Relaxed structures from a DFT study of these cases:
- the reaction Si(OCH3)2* + CH3OH(g) → Si(OCH3)3* + H* (on O) at a top Si atom (originally bonded to 4 O) on amorphous SiO2 with 1.4 free OH per nm²
- a top Si atom (originally bonded to 4 O) carrying 2 OCH3 (the surface has 2 H on its O atoms) on amorphous SiO2 with 1.4 free OH per nm²
- a top Si atom (originally bonded to 4 O) carrying 3 OCH3 (the surface has 3 H on its O atoms) on amorphous SiO2 with 1.4 free OH per nm²

They can include metastable forms and reference structures, such as a clean host or a free molecule. Learned potentials proposed many of the starting structures, and made any amorphous part.

A slab (C3H20O61Si29), relaxed in r2SCAN+rVV10 with the first 34 atoms held:
113
Lattice="12.0481 0 0 -0.1842 12.0409 0 0 0 30" pbc="T T F"
H 6.495 8.504 6
H 1.397 2.37 6.221
H 5.891 4.253 6.189
H 11.44 11.547 6.235
O 0.269 11.591 6.618
O 0.771 2.226 6.933
O 8.161 3.645 7.092
H 10.633 4.226 7.212
Si 6.606 3.958 7.436
Si 6.571 8.685 7.449
Si 0.771 0.764 7.654
O 7.192 10.182 7.744
H 2.94 4.14 7.884
Si 9.444 3.98 8.027
O 5.941 2.668 8.148
O 7.549 7.546 8.092
O 5.076 8.57 8.086
O 2.237 0.405 8.21
O 6.488 5.182 8.481
O 9.145 0.083 8.704
O 11.695 0.874 8.784
O 9.067 5.368 8.81
O 3.884 10.753 8.875
O 9.703 2.679 8.951
Si 7.654 6.183 8.968
Si 7.948 10.878 9.001
Si 3.326 0.06 9.346
Si 10.2 1.178 9.301
Si 4.285 9.267 9.312
O 8.806 9.659 9.647
O 2.968 8.441 9.835
O 6.863 11.426 10.101
O 5.329 9.28 10.562
O 2.308 11.819 10.685
Si 2.999 4.285 9.372
O 4.474 1.139 9.649
Si 5.347 2.483 9.615
O 3.061 5.876 9.558
O 4.365 3.69 10.02
O 1.768 3.64 10.23
O 6.7 2.507 10.471
O 7.36 6.42 10.546
Si 2.895 7.049 10.627
O 10.363 1.048 10.887
Si 9.15 9.492 11.264
O 1.472 6.911 11.352
Si 7.646 2.496 11.748
O 9.095 3.21 11.681
O 4.153 7.101 11.661
O 10.606 10.037 11.683
Si 7.098 11.582 11.692
O 11.736 3.121 11.765
Si 1.285 3.323 11.758
O 9.022 7.947 11.79
Si 5.058 8.427 11.942
O 8.044 0.936 12.023
Si 10.401 2.251 11.978
Si 7.704 7.001 12.01
O 8.034 10.335 12.086
Si 2.014 0.28 12.166
O 1.994 1.927 12.255
O 6.468 7.92 12.548
O 0.346 11.78 12.535
H 10.842 6.779 12.57
O 1.576 4.649 12.706
O 11.414 6.024 12.749
Si 0.973 6.194 12.718
O 5.813 11.72 12.663
O 6.754 3.082 12.93
O 4.27 9.368 12.961
Si 11.277 10.691 13.032
O 7.932 5.865 13.142
O 2.886 11.697 13.238
O 10.34 1.585 13.424
O 0.05 9.474 13.753
O 1.477 7.192 13.911
Si 3.623 10.446 13.973
O 10.12 11.288 14.008
H 11.643 3.967 14.295
Si 6.053 12.012 14.287
Si 9.297 0.635 14.357
Si 7.004 2.709 14.492
O 7.663 11.752 14.535
Si 1.166 8.652 14.611
Si 7.767 5.529 14.739
O 5.921 1.507 14.787
O 8.451 2.09 14.774
O 2.498 9.589 14.782
H 0.309 2.457 14.886
H 6.734 7.499 14.944
O 4.861 11.048 14.888
C -0.04 3.446 15.178
O 6.901 4.194 15.156
O 9.266 5.288 15.316
O 7.078 6.786 15.489
H 0.778 4.008 15.631
O 10.102 0.812 15.968
H 10.868 0.23 16.05
H 10.367 1.789 16.117
O 10.933 3.28 16.133
O 0.623 8.363 16.11
H 0.006 7.624 16.205
Si 10.107 4.658 16.533
O 11.196 5.817 16.92
H 7.285 4.934 17.741
O 9.217 4.168 17.786
H 0.588 4.684 17.93
C 0.027 5.616 18.035
H 0.726 6.45 18.062
C 8.177 4.954 18.369
H 8.492 5.992 18.506
H 11.509 5.585 18.968
H 7.942 4.522 19.34

A slab (C3H20O61Si29), relaxed in r2SCAN+rVV10 with the first 34 atoms held:
113
Lattice="12.0481 0 0 -0.1842 12.0409 0 0 0 30" pbc="T T F"
H 6.495 8.504 6
H 1.397 2.37 6.221
H 5.891 4.253 6.189
H 11.44 11.547 6.235
O 0.269 11.591 6.618
O 0.771 2.226 6.933
O 8.161 3.645 7.092
H 10.633 4.226 7.212
Si 6.606 3.958 7.436
Si 6.571 8.685 7.449
Si 0.771 0.764 7.654
O 7.192 10.182 7.744
H 2.94 4.14 7.884
Si 9.444 3.98 8.027
O 5.941 2.668 8.148
O 7.549 7.546 8.092
O 5.076 8.57 8.086
O 2.237 0.405 8.21
O 6.488 5.182 8.481
O 9.145 0.083 8.704
O 11.695 0.874 8.784
O 9.067 5.368 8.81
O 3.884 10.753 8.875
O 9.703 2.679 8.951
Si 7.654 6.183 8.968
Si 7.948 10.878 9.001
Si 3.326 0.06 9.346
Si 10.2 1.178 9.301
Si 4.285 9.267 9.312
O 8.806 9.659 9.647
O 2.968 8.441 9.835
O 6.863 11.426 10.101
O 5.329 9.28 10.562
O 2.308 11.819 10.685
Si 2.998 4.286 9.372
O 4.474 1.138 9.649
Si 5.345 2.484 9.615
O 3.062 5.877 9.559
O 4.363 3.689 10.02
O 1.766 3.643 10.229
O 6.698 2.508 10.471
O 7.362 6.419 10.547
Si 2.895 7.049 10.629
O 10.365 1.05 10.886
Si 9.15 9.491 11.264
O 1.472 6.912 11.352
Si 7.646 2.496 11.745
O 9.093 3.212 11.678
O 4.152 7.103 11.663
O 10.605 10.039 11.683
Si 7.099 11.583 11.692
O 11.733 3.126 11.764
Si 1.283 3.326 11.756
O 9.023 7.946 11.79
Si 5.06 8.428 11.942
O 8.047 0.937 12.019
Si 10.399 2.255 11.976
Si 7.706 6.999 12.012
O 8.034 10.335 12.086
Si 2.014 0.281 12.165
O 1.988 1.928 12.25
O 6.47 7.919 12.547
O 0.347 11.779 12.535
H 10.843 6.782 12.578
O 1.576 4.65 12.705
O 11.415 6.026 12.75
Si 0.973 6.195 12.719
O 5.816 11.726 12.666
O 6.755 3.076 12.931
O 4.275 9.373 12.96
Si 11.279 10.691 13.031
O 7.937 5.865 13.144
O 2.889 11.702 13.237
O 10.336 1.588 13.421
O 0.05 9.473 13.751
O 1.479 7.194 13.911
Si 3.626 10.449 13.972
O 10.123 11.29 14.008
H 11.635 3.979 14.309
Si 6.056 12.014 14.289
Si 9.302 0.636 14.357
Si 7.007 2.711 14.492
O 7.667 11.754 14.537
Si 1.167 8.653 14.611
Si 7.786 5.527 14.744
O 5.928 1.508 14.796
O 8.453 2.091 14.785
O 2.498 9.593 14.779
H 0.27 2.441 14.863
O 4.863 11.051 14.889
H 6.757 7.498 14.967
C -0.051 3.432 15.178
O 6.906 4.196 15.154
O 9.287 5.252 15.3
O 7.12 6.789 15.503
H 0.782 3.966 15.637
H 10.879 0.228 16.044
O 10.121 0.821 15.963
H 10.401 1.805 16.097
O 10.926 3.276 16.143
O 0.626 8.37 16.111
H 0.013 7.629 16.215
Si 10.121 4.678 16.549
O 11.235 5.813 16.903
H 8.414 2.488 17.45
H 7.279 3.789 17.867
O 9.268 4.35 17.871
H 0.888 6.324 17.922
C 0.051 5.637 18.033
C 8.261 3.365 18.083
H 0.431 4.612 18.084
H 11.561 5.862 18.955
H 8.304 3.063 19.129

A slab (C3H20O61Si29), relaxed in r2SCAN+rVV10 with the first 34 atoms held:
113
Lattice="12.0481 0 0 -0.1842 12.0409 0 0 0 30" pbc="T T F"
H 6.495 8.504 6
H 1.397 2.37 6.221
H 5.891 4.253 6.189
H 11.44 11.547 6.235
O 0.269 11.591 6.618
O 0.771 2.226 6.933
O 8.161 3.645 7.092
H 10.633 4.226 7.212
Si 6.606 3.958 7.436
Si 6.571 8.685 7.449
Si 0.771 0.764 7.654
O 7.192 10.182 7.744
H 2.94 4.14 7.884
Si 9.444 3.98 8.027
O 5.941 2.668 8.148
O 7.549 7.546 8.092
O 5.076 8.57 8.086
O 2.237 0.405 8.21
O 6.488 5.182 8.481
O 9.145 0.083 8.704
O 11.695 0.874 8.784
O 9.067 5.368 8.81
O 3.884 10.753 8.875
O 9.703 2.679 8.951
Si 7.654 6.183 8.968
Si 7.948 10.878 9.001
Si 3.326 0.06 9.346
Si 10.2 1.178 9.301
Si 4.285 9.267 9.312
O 8.806 9.659 9.647
O 2.968 8.441 9.835
O 6.863 11.426 10.101
O 5.329 9.28 10.562
O 2.308 11.819 10.685
Si 2.998 4.282 9.372
Si 5.35 2.482 9.616
O 3.054 5.873 9.562
O 4.476 1.138 9.65
O 4.363 3.685 10.023
O 1.76 3.631 10.221
O 6.715 2.509 10.456
O 7.351 6.402 10.547
Si 2.883 7.048 10.628
O 10.395 1.076 10.888
Si 9.147 9.487 11.266
O 1.457 6.894 11.351
Si 7.652 2.498 11.739
O 9.103 3.224 11.691
O 4.136 7.105 11.667
O 10.6 10.037 11.691
Si 7.105 11.588 11.69
O 11.725 3.197 11.799
Si 1.297 3.328 11.758
O 8.99 7.951 11.766
Si 5.053 8.426 11.941
O 8.067 0.941 12.005
Si 10.413 2.265 11.991
Si 7.699 6.998 12.008
O 8.033 10.34 12.088
Si 2.006 0.273 12.164
O 1.969 1.921 12.247
H 10.953 5.443 12.391
O 0.34 11.776 12.528
O 6.452 7.902 12.554
O 1.637 4.647 12.692
Si 1.001 6.185 12.738
O 5.819 11.744 12.657
O 6.739 3.07 12.909
O 11.443 6.094 12.902
O 4.272 9.381 12.952
Si 11.271 10.691 13.036
O 7.934 5.855 13.137
O 2.885 11.707 13.236
O 10.358 1.607 13.438
O 0.056 9.503 13.786
O 1.496 7.201 13.91
Si 3.627 10.455 13.968
O 10.115 11.306 14.003
Si 6.054 12.021 14.283
Si 9.297 0.65 14.357
Si 6.984 2.714 14.475
H 11.814 4.11 14.52
O 7.662 11.767 14.531
Si 1.175 8.66 14.61
O 8.44 2.109 14.75
Si 7.735 5.527 14.733
O 5.911 1.511 14.786
O 2.506 9.598 14.779
H 6.668 7.481 14.909
O 4.866 11.052 14.882
H 0.338 2.504 14.997
O 6.847 4.199 15.125
C 0.006 3.472 15.37
O 9.204 5.258 15.367
O 7.055 6.8 15.467
O 10.076 0.818 15.971
H 0.786 3.931 15.977
H 10.834 0.227 16.066
H 10.349 1.799 16.129
O 0.649 8.343 16.112
O 10.874 3.259 16.174
H 0.28 7.464 16.24
Si 9.964 4.561 16.613
O 11.017 5.656 17.21
H 9.868 7.394 17.366
O 8.965 3.954 17.719
H 7.492 5.449 17.741
H 6.923 3.782 17.913
C 10.509 6.754 17.978
C 7.721 4.474 18.179
H 11.357 7.338 18.332
H 9.946 6.393 18.842
H 7.768 4.573 19.264
